Calculated properties

HfN₂W [P3̄m1] was studied in SevenNet-0 (machine-learned potential), where its lowest zone-center optical phonon frequency (negative if imaginary) equals 63.87 cm^-1. Within WC, Ge₂SeTe (010) [Cm] (film 6.1 angstroms in thickness) (remark: doubtful: it includes the strain energy of another functional's geometry) is found to have an E_surf of 0.49 J m⁻². Within GGA-PBE, B1 NSc (110) (film 9.6 angstroms in thickness) is found to have an E_surf of 2.60 J m⁻². Within DFT-LDA, a neutral La vacancy in LaYO3 [P21/m] (30-atom cell) is found to have a net spin magnetization integrated over the cell of 2.998 Bohr magnetons and a highest spin moment of any atom of 0.331 Bohr magnetons. A freestanding sheet of MoTe₄W [Pm] (layer count 1) was studied in PBE+D3(BJ), where its D(E) averaged from about 0.2 eV below to about 0.2 eV above E_F equals 0.194 states/eV per atom. An aluminum substitutional on zinc (Al_{Zn}) (next to 12 Zn) in MoZn₇ [Fm3̄m] (1 out of 28) was studied in GGA-PBE, where its D(E) averaged from about 0.4 eV below to about 0.4 eV above E_F equals 0.274 states/eV per atom. Within GGA-PBE, B₂NP (112̄0) [P3m1] (film 4.3 angstroms in thickness) is found to have a mean nearest-neighbour distance of 1.600 Å, a separation of the film's two opposite outermost atomic planes of 3.542 Å and a shortest interatomic contact of 1.437 Å. Within PBE+D4, AgCl₆Cu₃Na₂ [P31m] (remark: doubtful) is found to have a reciprocal of the direction-averaged inverse hole effective mass of 1.055 m_e.